Relaxed structures from a DFT study of interstitial Pd at the Frank partial of interstitial type in Si (Fd-3m)

They can include metastable forms and reference structures, such as a clean host or a free molecule. Learned potentials proposed many of the starting structures, and made any amorphous part.

The defect in the dipole's cell (PdSi624, charge -2), relaxed in r2SCAN:
625
Lattice="20.0514 -20.3168 -0.0005 20.2121 20.3168 -0.0013 0 0 15.3992" pbc="T T T"
Si 25.346 -12.405 0.018
Si 18.628 -9.763 0.016
Si 14.097 -9.145 0
Si 20.879 -9.022 0.037
Si 14.128 -6.755 0.04
Si 25.549 6.815 0.01
Si 18.809 9.016 0.036
Si 21.059 9.764 0.013
Si 14.342 12.39 0.018
Si 25.362 -10.064 0.055
Si 27.649 -9.538 0.099
Si 27.647 -7.159 0.112
Si 20.905 -6.673 0.075
Si 29.92 -6.602 0.114
Si 23.184 -5.993 0.095
Si 16.359 -5.891 0.064
Si 29.945 -4.221 0.14
Si 23.224 -3.62 0.133
Si 16.38 -3.513 0.115
Si 11.805 -2.801 0.117
Si 18.655 -2.74 0.125
Si 21.035 2.741 0.123
Si 27.891 2.853 0.108
Si 23.309 3.519 0.114
Si 16.455 3.603 0.136
Si 23.333 5.903 0.059
Si 16.501 5.978 0.096
Si 9.774 6.555 0.129
Si 18.78 6.665 0.074
Si 12.041 7.135 0.116
Si 12.041 9.514 0.099
Si 14.326 10.047 0.055
Si 25.505 -2.92 0.155
Si 25.447 -0.506 0.248
Si 18.708 -0.369 0.19
Si 20.98 0.369 0.188
Si 14.168 2.895 0.165
Si 9.754 4.159 0.175
Si 14.179 0.478 0.279
Si 11.92 -0.292 0.423
Si 27.669 0.259 0.356
Si 8.303 -1.342 1.472
Si 31.288 1.331 1.539
Si 6.015 -1.141 1.597
Si 33.604 1.151 1.624
Si 35.84 -1.943 1.74
Si 33.729 -1.113 1.664
Si 5.949 1.12 1.654
Si 3.838 1.948 1.739
Si 37.796 1.976 1.737
Si 22.089 18.343 1.732
Si 19.733 -19.151 1.752
Si 17.54 -15.997 1.837
Si 6.404 -4.774 1.838
Si 8.52 -3.636 1.839
Si 31.162 3.663 1.84
Si 33.283 4.793 1.836
Si 22.14 16.001 1.833
Si 19.941 19.154 1.751
Si 24.108 -16.068 1.868
Si 19.737 -15.21 1.854
Si 26.434 -13.26 1.943
Si 13.056 -13.193 1.863
Si 19.733 -12.878 1.897
Si 15.24 -12.222 1.885
Si 21.97 -12.156 1.918
Si 15.251 -9.862 1.922
Si 10.8 -9.551 1.885
Si 17.482 -9.017 1.944
Si 10.867 -7.182 1.882
Si 33.333 -4.746 1.897
Si 35.626 -4.247 1.869
Si 6.354 4.732 1.897
Si 26.705 6.11 1.93
Si 28.834 7.242 1.874
Si 22.21 9.025 1.942
Si 28.894 9.606 1.879
Si 24.439 9.882 1.919
Si 17.714 12.149 1.917
Si 24.451 12.24 1.884
Si 19.951 12.877 1.895
Si 13.256 13.246 1.942
Si 26.637 13.216 1.863
Si 19.944 15.21 1.852
Si 28.737 -10.451 2.028
Si 21.992 -9.822 1.959
Si 24.27 -9.203 1.982
Si 31.004 -7.512 2.036
Si 24.291 -6.843 2.017
Si 17.506 -6.654 1.985
Si 26.573 -6.231 2.04
Si 12.975 -6.009 1.968
Si 19.768 -5.889 2.004
Si 12.975 -3.581 2.032
Si 19.805 -3.524 2.045
Si 15.229 -2.727 2.048
Si 24.471 2.743 2.045
Si 19.886 3.524 2.044
Si 26.684 3.71 1.996
Si 19.923 5.888 2.002
Si 13.11 6.202 2.045
Si 22.186 6.662 1.982
Si 15.391 6.822 2.018
Si 8.688 7.488 2.039
Si 15.416 9.185 1.983
Si 17.692 9.813 1.958
Si 10.955 10.429 2.028
Si 26.603 -3.83 2.071
Si 28.908 -3.287 2.101
Si 22.091 -2.802 2.063
Si 22.123 -0.421 2.12
Si 17.571 0.422 2.122
Si 17.599 2.797 2.064
Si 10.791 3.153 2.135
Si 13.071 3.797 2.08
Si 15.308 -0.335 2.176
Si 24.39 0.336 2.174
Si 10.879 0.717 2.424
Pd 28.297 1.398 2.378
Si 28.885 -0.948 2.547
Si 8.828 -0.07 3.334
Si 30.874 -0.007 3.405
Si 5.039 -1.934 3.544
Si 32.586 -1.618 3.607
Si 2.883 -1.166 3.647
Si 36.783 1.169 3.649
Si 7.151 1.591 3.573
Si 34.624 1.937 3.555
Si 20.749 -18.349 3.681
Si 36.84 -1.146 3.667
Si 2.837 1.148 3.663
Si 18.927 18.351 3.68
Si 20.817 -16.006 3.775
Si 23.035 -15.271 3.796
Si 16.442 -15.229 3.768
Si 23.065 -12.957 3.84
Si 16.402 -12.905 3.808
Si 18.619 -12.106 3.826
Si 11.952 -10.192 3.815
Si 9.718 -6.535 3.8
Si 5.198 -4.224 3.754
Si 9.745 -4.15 3.788
Si 32.256 -3.897 3.823
Si 7.44 3.876 3.818
Si 34.484 4.231 3.754
Si 29.995 4.31 3.783
Si 30.009 6.655 3.801
Si 32.127 7.775 3.794
Si 27.75 10.246 3.814
Si 21.066 12.106 3.823
Si 27.807 12.607 3.793
Si 23.281 12.913 3.805
Si 16.621 12.954 3.839
Si 23.239 15.235 3.764
Si 16.647 15.269 3.796
Si 18.865 16.007 3.773
Si 25.347 -12.403 3.869
Si 25.364 -10.061 3.906
Si 18.625 -9.766 3.867
Si 27.65 -9.534 3.95
Si 14.105 -9.137 3.852
Si 20.875 -9.028 3.887
Si 14.13 -6.75 3.891
Si 20.9 -6.68 3.926
Si 23.177 -6.006 3.946
Si 16.362 -5.889 3.915
Si 27.918 3.14 3.935
Si 23.337 5.902 3.909
Si 16.501 5.978 3.946
Si 18.781 6.665 3.924
Si 25.565 6.783 3.884
Si 18.809 9.016 3.886
Si 25.595 9.174 3.851
Si 21.059 9.764 3.864
Si 14.326 10.048 3.906
Si 14.342 12.391 3.87
Si 27.651 -7.154 3.965
Si 29.923 -6.589 3.984
Si 29.945 -4.201 4.033
Si 23.216 -3.639 3.984
Si 16.382 -3.512 3.965
Si 25.495 -2.95 4.013
Si 11.805 -2.802 3.968
Si 18.657 -2.74 3.975
Si 18.71 -0.369 4.038
Si 20.983 0.369 4.036
Si 21.037 2.741 3.973
Si 14.168 2.895 4.015
Si 23.311 3.521 3.959
Si 16.455 3.603 3.986
Si 9.754 4.16 4.024
Si 9.774 6.555 3.979
Si 12.04 7.135 3.967
Si 12.04 9.514 3.95
Si 25.474 -0.553 4.126
Si 14.178 0.477 4.129
Si 11.92 -0.292 4.274
Si 27.749 0.031 4.313
Si 8.302 -1.342 5.322
Si 31.374 1.341 5.338
Si 6.014 -1.141 5.447
Si 33.759 -1.119 5.535
Si 5.949 1.12 5.504
Si 33.663 1.144 5.467
Si 19.732 -19.151 5.601
Si 35.863 -1.952 5.604
Si 3.838 1.949 5.588
Si 37.795 1.978 5.584
Si 22.088 18.344 5.581
Si 19.94 19.154 5.602
Si 24.108 -16.068 5.718
Si 17.541 -15.996 5.687
Si 19.738 -15.209 5.704
Si 13.055 -13.198 5.72
Si 19.735 -12.877 5.747
Si 15.239 -12.224 5.739
Si 10.798 -9.556 5.742
Si 10.867 -7.185 5.737
Si 6.403 -4.774 5.688
Si 35.63 -4.252 5.721
Si 8.519 -3.637 5.69
Si 31.165 3.653 5.678
Si 6.354 4.732 5.746
Si 33.283 4.787 5.69
Si 28.825 7.227 5.741
Si 28.891 9.596 5.744
Si 24.45 12.24 5.734
Si 19.951 12.877 5.745
Si 26.636 13.216 5.714
Si 19.944 15.21 5.702
Si 22.14 16.001 5.683
Si 26.434 -13.26 5.793
Si 21.972 -12.154 5.768
Si 15.25 -9.864 5.776
Si 21.995 -9.819 5.809
Si 24.274 -9.197 5.834
Si 17.482 -9.018 5.796
Si 17.505 -6.656 5.837
Si 12.974 -6.011 5.82
Si 33.335 -4.747 5.752
Si 26.718 6.039 5.818
Si 22.187 6.66 5.831
Si 22.209 9.024 5.792
Si 15.416 9.185 5.833
Si 17.692 9.814 5.808
Si 24.438 9.882 5.772
Si 17.714 12.15 5.767
Si 13.257 13.245 5.798
Si 28.737 -10.451 5.879
Si 31.006 -7.515 5.894
Si 24.298 -6.835 5.868
Si 26.581 -6.221 5.894
Si 19.768 -5.89 5.855
Si 26.618 -3.817 5.931
Si 12.975 -3.581 5.883
Si 19.805 -3.526 5.896
Si 22.091 -2.804 5.912
Si 15.229 -2.727 5.898
Si 24.468 2.723 5.882
Si 17.6 2.797 5.914
Si 19.887 3.524 5.894
Si 26.714 3.606 5.899
Si 13.07 3.798 5.93
Si 19.924 5.888 5.852
Si 13.11 6.203 5.895
Si 15.391 6.822 5.868
Si 8.688 7.488 5.889
Si 10.956 10.427 5.881
Si 28.902 -3.186 5.995
Si 22.118 -0.426 5.969
Si 15.309 -0.335 6.026
Si 24.384 0.326 6.019
Si 17.572 0.422 5.971
Si 10.791 3.153 5.984
Si 28.831 -0.764 6.325
Si 10.878 0.718 6.273
Si 8.826 -0.07 7.184
Si 30.867 0.075 7.21
Si 5.038 -1.934 7.394
Si 32.538 -1.594 7.441
Si 7.149 1.591 7.424
Si 34.64 1.942 7.41
Si 20.748 -18.349 7.531
Si 2.882 -1.165 7.497
Si 36.852 -1.145 7.527
Si 2.836 1.149 7.513
Si 36.795 1.17 7.504
Si 18.936 18.35 7.537
Si 20.817 -16.006 7.624
Si 23.036 -15.27 7.646
Si 16.446 -15.226 7.619
Si 5.197 -4.223 7.604
Si 9.744 -4.15 7.639
Si 29.948 4.166 7.633
Si 34.488 4.235 7.606
Si 29.975 6.556 7.65
Si 32.096 7.732 7.646
Si 27.805 12.609 7.646
Si 23.239 15.236 7.614
Si 16.649 15.266 7.648
Si 18.866 16.006 7.624
Si 23.066 -12.957 7.69
Si 16.407 -12.902 7.66
Si 25.347 -12.402 7.719
Si 18.624 -12.101 7.676
Si 11.942 -10.221 7.667
Si 18.631 -9.76 7.717
Si 14.095 -9.149 7.703
Si 20.882 -9.018 7.737
Si 14.126 -6.758 7.742
Si 9.716 -6.535 7.652
Si 32.247 -3.882 7.67
Si 7.44 3.876 7.668
Si 25.564 6.781 7.738
Si 18.808 9.016 7.735
Si 25.594 9.172 7.7
Si 21.059 9.763 7.713
Si 27.745 10.249 7.668
Si 21.066 12.105 7.673
Si 14.343 12.39 7.722
Si 23.28 12.914 7.655
Si 16.622 12.952 7.691
Si 25.365 -10.06 7.756
Si 27.651 -9.533 7.8
Si 27.651 -7.153 7.817
Si 20.911 -6.667 7.776
Si 29.92 -6.58 7.833
Si 23.192 -5.984 7.796
Si 16.359 -5.893 7.765
Si 23.236 -3.608 7.835
Si 16.38 -3.514 7.816
Si 11.804 -2.802 7.818
Si 18.655 -2.741 7.825
Si 21.041 2.74 7.82
Si 27.893 2.805 7.82
Si 23.32 3.513 7.806
Si 16.454 3.603 7.836
Si 23.337 5.896 7.758
Si 16.501 5.978 7.796
Si 9.774 6.554 7.829
Si 18.781 6.665 7.773
Si 12.04 7.134 7.817
Si 12.041 9.513 7.802
Si 14.326 10.047 7.757
Si 29.936 -4.189 7.881
Si 25.523 -2.903 7.863
Si 18.708 -0.37 7.888
Si 20.981 0.367 7.885
Si 14.168 2.894 7.864
Si 9.754 4.159 7.874
Si 25.514 -0.483 7.976
Si 14.176 0.477 7.977
Si 11.918 -0.293 8.122
Si 27.772 0.287 8.138
Si 8.302 -1.34 9.171
Si 31.378 1.347 9.197
Si 6.015 -1.14 9.296
Si 33.665 1.145 9.314
Si 35.842 -1.949 9.446
Si 33.733 -1.117 9.372
Si 5.947 1.121 9.354
Si 3.835 1.949 9.44
Si 37.801 1.979 9.439
Si 22.091 18.346 9.434
Si 19.736 -19.15 9.454
Si 17.543 -15.994 9.537
Si 6.403 -4.772 9.539
Si 8.519 -3.635 9.54
Si 31.166 3.649 9.54
Si 33.282 4.788 9.54
Si 22.139 16.004 9.532
Si 19.944 19.155 9.457
Si 24.109 -16.068 9.568
Si 19.74 -15.207 9.554
Si 26.435 -13.26 9.642
Si 13.052 -13.2 9.568
Si 19.737 -12.875 9.597
Si 15.236 -12.224 9.587
Si 21.974 -12.151 9.618
Si 15.25 -9.865 9.624
Si 10.795 -9.563 9.59
Si 17.482 -9.018 9.645
Si 10.867 -7.191 9.585
Si 33.331 -4.739 9.598
Si 35.628 -4.251 9.57
Si 6.355 4.732 9.596
Si 28.823 7.207 9.584
Si 22.209 9.022 9.641
Si 28.894 9.58 9.587
Si 24.437 9.881 9.62
Si 17.715 12.148 9.618
Si 24.45 12.24 9.583
Si 19.951 12.877 9.594
Si 26.635 13.218 9.565
Si 13.254 13.251 9.645
Si 19.945 15.209 9.552
Si 28.737 -10.451 9.728
Si 21.998 -9.816 9.659
Si 24.276 -9.193 9.683
Si 31.003 -7.509 9.741
Si 24.3 -6.83 9.717
Si 17.507 -6.655 9.685
Si 26.583 -6.214 9.743
Si 12.973 -6.013 9.669
Si 19.769 -5.888 9.704
Si 12.974 -3.584 9.733
Si 19.805 -3.525 9.745
Si 15.227 -2.728 9.747
Si 24.465 2.729 9.744
Si 19.887 3.524 9.741
Si 26.717 3.59 9.731
Si 19.923 5.888 9.701
Si 26.718 6.025 9.662
Si 13.11 6.2 9.744
Si 22.186 6.657 9.68
Si 15.391 6.821 9.718
Si 8.689 7.488 9.739
Si 15.416 9.184 9.683
Si 17.692 9.813 9.657
Si 10.955 10.431 9.73
Si 26.62 -3.807 9.779
Si 28.899 -3.162 9.834
Si 22.092 -2.799 9.762
Si 22.118 -0.424 9.818
Si 17.567 0.422 9.818
Si 17.6 2.797 9.762
Si 10.791 3.152 9.834
Si 13.071 3.796 9.78
Si 15.305 -0.336 9.874
Si 24.382 0.334 9.87
Si 28.807 -0.721 10.137
Si 10.879 0.717 10.123
Si 8.827 -0.069 11.033
Si 30.852 0.074 11.059
Si 5.04 -1.931 11.245
Si 32.53 -1.59 11.29
Si 2.885 -1.164 11.348
Si 7.15 1.591 11.273
Si 34.637 1.94 11.262
Si 20.746 -18.348 11.386
Si 36.838 -1.146 11.371
Si 2.834 1.149 11.366
Si 36.792 1.17 11.354
Si 18.925 18.35 11.383
Si 20.818 -16.005 11.474
Si 23.037 -15.27 11.496
Si 16.446 -15.226 11.467
Si 23.067 -12.956 11.54
Si 16.406 -12.902 11.507
Si 18.623 -12.102 11.525
Si 11.941 -10.222 11.515
Si 9.717 -6.536 11.499
Si 5.196 -4.221 11.453
Si 9.746 -4.151 11.487
Si 32.247 -3.879 11.52
Si 7.44 3.876 11.518
Si 29.94 4.167 11.487
Si 34.488 4.233 11.455
Si 29.972 6.555 11.5
Si 32.093 7.732 11.494
Si 25.594 9.167 11.545
Si 27.747 10.242 11.511
Si 21.065 12.105 11.522
Si 27.808 12.604 11.492
Si 23.277 12.919 11.5
Si 16.622 12.952 11.54
Si 23.237 15.24 11.461
Si 16.649 15.267 11.496
Si 18.866 16.006 11.473
Si 25.348 -12.401 11.568
Si 25.365 -10.059 11.605
Si 18.631 -9.76 11.566
Si 27.652 -9.532 11.649
Si 14.094 -9.15 11.551
Si 20.882 -9.018 11.586
Si 14.126 -6.758 11.59
Si 20.911 -6.667 11.625
Si 23.191 -5.983 11.645
Si 16.358 -5.893 11.614
Si 23.333 5.897 11.61
Si 16.5 5.977 11.645
Si 18.78 6.664 11.623
Si 25.563 6.774 11.58
Si 18.808 9.016 11.585
Si 12.042 9.51 11.647
Si 21.058 9.763 11.562
Si 14.326 10.049 11.606
Si 14.342 12.392 11.569
Si 27.651 -7.151 11.664
Si 29.916 -6.57 11.677
Si 29.934 -4.172 11.722
Si 23.234 -3.608 11.684
Si 16.379 -3.515 11.664
Si 25.52 -2.902 11.711
Si 11.805 -2.802 11.667
Si 18.653 -2.741 11.673
Si 18.701 -0.37 11.734
Si 20.969 0.369 11.729
Si 21.034 2.74 11.672
Si 27.883 2.809 11.671
Si 14.169 2.894 11.714
Si 23.31 3.517 11.66
Si 16.455 3.602 11.685
Si 9.754 4.159 11.724
Si 9.774 6.553 11.679
Si 12.041 7.131 11.665
Si 25.506 -0.482 11.826
Si 14.178 0.477 11.828
Si 11.92 -0.292 11.973
Si 27.764 0.288 11.985
Si 8.304 -1.34 13.021
Si 6.017 -1.14 13.148
Si 31.369 1.347 13.051
Si 33.723 -1.117 13.224
Si 5.95 1.121 13.204
Si 33.657 1.145 13.165
Si 19.726 -19.15 13.307
Si 35.835 -1.948 13.296
Si 3.839 1.949 13.289
Si 37.788 1.978 13.295
Si 22.089 18.344 13.282
Si 19.941 19.154 13.302
Si 24.109 -16.068 13.418
Si 17.542 -15.995 13.386
Si 19.74 -15.208 13.403
Si 13.053 -13.198 13.415
Si 19.736 -12.876 13.446
Si 15.237 -12.224 13.436
Si 10.796 -9.558 13.437
Si 10.869 -7.188 13.432
Si 6.404 -4.771 13.385
Si 33.334 -4.74 13.446
Si 35.629 -4.251 13.418
Si 8.52 -3.635 13.388
Si 31.17 3.652 13.386
Si 6.354 4.732 13.446
Si 33.284 4.789 13.388
Si 28.822 7.215 13.432
Si 28.895 9.585 13.434
Si 24.448 12.248 13.426
Si 19.951 12.877 13.444
Si 26.635 13.219 13.409
Si 19.944 15.209 13.402
Si 22.14 16.002 13.383
Si 26.434 -13.26 13.492
Si 21.973 -12.153 13.467
Si 15.25 -9.865 13.473
Si 21.996 -9.818 13.508
Si 24.274 -9.195 13.532
Si 17.481 -9.019 13.494
Si 17.505 -6.656 13.534
Si 12.974 -6.01 13.518
Si 26.716 6.037 13.509
Si 22.183 6.66 13.53
Si 22.207 9.024 13.49
Si 15.416 9.184 13.532
Si 17.692 9.813 13.508
Si 24.431 9.893 13.458
Si 17.715 12.149 13.467
Si 13.255 13.25 13.493
Si 28.737 -10.452 13.576
Si 31.005 -7.519 13.577
Si 24.298 -6.832 13.567
Si 26.581 -6.218 13.591
Si 19.767 -5.89 13.553
Si 26.616 -3.812 13.625
Si 12.975 -3.582 13.582
Si 19.802 -3.527 13.594
Si 22.086 -2.803 13.61
Si 15.229 -2.727 13.597
Si 24.456 2.727 13.595
Si 17.599 2.797 13.613
Si 19.885 3.524 13.593
Si 26.703 3.606 13.574
Si 13.071 3.797 13.63
Si 19.922 5.888 13.551
Si 13.11 6.202 13.594
Si 15.391 6.822 13.567
Si 8.688 7.487 13.588
Si 10.956 10.424 13.573
Si 28.896 -3.167 13.681
Si 22.096 -0.426 13.659
Si 15.308 -0.335 13.725
Si 24.347 0.332 13.705
Si 17.571 0.422 13.671
Si 10.791 3.153 13.684
Si 28.814 -0.722 13.981
Si 10.879 0.718 13.973
Si 8.828 -0.07 14.884
Si 30.842 0.078 14.921
Si 5.039 -1.934 15.094
Si 32.517 -1.591 15.142
Si 7.151 1.591 15.123
Si 34.61 1.938 15.124
Si 20.749 -18.349 15.232
Si 2.884 -1.166 15.197
Si 36.842 -1.145 15.215
Si 2.837 1.148 15.213
Si 36.772 1.17 15.21
Si 18.928 18.351 15.23
Si 20.817 -16.006 15.324
Si 23.035 -15.271 15.345
Si 16.446 -15.228 15.316
Si 9.717 -6.532 15.346
Si 5.198 -4.224 15.303
Si 9.745 -4.148 15.335
Si 29.95 4.189 15.327
Si 34.487 4.234 15.305
Si 29.984 6.571 15.345
Si 32.1 7.743 15.341
Si 27.807 12.613 15.338
Si 23.239 15.235 15.313
Si 16.647 15.269 15.347
Si 18.865 16.007 15.323
Si 23.064 -12.958 15.389
Si 16.405 -12.904 15.356
Si 18.622 -12.104 15.374
Si 11.945 -10.214 15.362
Si 32.251 -3.885 15.368
Si 7.44 3.876 15.368
Si 25.587 9.195 15.382
Si 27.746 10.255 15.354
Si 21.066 12.106 15.373
Si 23.281 12.912 15.353
Si 16.621 12.954 15.39
